Calculated properties

Compound & System & Functional & Remark & Solute segregation energy, referenced to a substitutional site in bulk Rh (negative values favour segregation) [eV] \\
\hline
Sc at the Σ11 (113)[1-10] symmetric tilt grain boundary in fcc Rh & substituting for Rh 1.3 Å from the boundary plane, one solute atom per 0.84 nm² & r²SCAN & this method missed its lab check & -0.14 \\